{"formula": "HfN", "sg": "Fm-3m", "case": "vacancy-mediated Ni diffusion, on Hf's site, paired with a vacancy of Hf, rich limits set by the pure elements or spontaneous vacancies, ignoring other compounds", "xc": "RPBE on r2SCAN geometries", "remark": "the same calculation in r2SCAN missed its lab check; diffusion in real samples may be far faster", "Ea for diffusion, equilibrium cv, Hf-rich [eV]": 3.40, "Ea for diffusion, equilibrium cv, N-rich [eV]": 2.64}
{"formula": "Zr", "sg": "P6_3/mmc", "case": "vacancy-mediated Ag diffusion, on Zr's site, paired with a vacancy of Zr", "xc": "r2SCAN", "remark": "this method missed its lab check on differences between solutes", "diffusion activation energy at the equilibrium vacancy concentration [eV]": 3.05, "activation energy for diffusion with a frozen-in vacancy concentration [eV]": 0.76}